Simulation summary

We ran DFT-HSE06 on VCsTeO6 (Imma) and found that its computed energy gap is 2.9 eV. We ran DFT-r2SCAN on FeMnLiO4 (Imma) and found that its computed energy gap is 0.7 eV.